Calculated properties

With DFT (LDA), we obtain for the (11-20) surface of RbLaS2 in R-3m (8.5 Å film) (remark: doubtful: it includes the strain energy of another functional's geometry) an E<sub>surf</sub> of 0.7 J m-2. Calculations on Au<sub>Ag</sub> (next to 6 Ag and 6 Co) in Co<sub>5</sub>Ag<sub>2</sub>Cu in P3m1 (with 25% gold) with DFT-HSE06 yield a DOS near E<sub>F</sub> (about ±0.4 eV) of 0.277 states/eV per atom, a DOS spin polarization near E<sub>F</sub> of -22.30 %, a net spin magnetic moment per cell of 20.18 μB and a maximum spin magnetic moment on a single atom of 2.217 μB. With DFT-r2SCAN, we obtain for Sc8C2N2SeS3 in C2/m an average distance between Se and its 6 nearest neighbours of 2.664 Å and an average distance between S and its 6 nearest neighbours of 2.639 Å. Calculations on Cd<sub>Ga</sub> in AgGaSeTe in I2<sub>1</sub>2<sub>1</sub>2<sub>1</sub> (1 in every 8 substituted) with DFT-r2SCAN yield a lattice parameter a of 6.069 Å, a unit cell dimension b of 6.256 Å, a c-axis length of 11.80 Å, an average distance from the dopant site to its 4 nearest neighbors of 2.717 Å and a per-atom volume change ΔV/V<sub>0</sub> of 1.103 %. With DFT-PBEsol, we obtain for the (101) surface of Mo4BSi in P4/mcc (3.7 Å film) a DOS near E<sub>F</sub> (about ±0.2 eV) of 0.670 states/eV per atom. Calculations on TiNb<sub>3</sub>C<sub>3</sub> in R3m with HSEsol yield a computed electronic band gap of 0.0 eV. With DFT-PBEsol, we obtain for a neutral Cu vacancy in SrCuSi3 in I4mm (25-atom cell, from the pure elements) a formation enthalpy of 1.6 eV. With DFT-PBEsol, we obtain for Bi<sub>Ta</sub> in fergusonite gadolinium tantalate in C2/c (1 in every 4 substituted) a ΔE<sub>sub</sub> of 7.7 eV.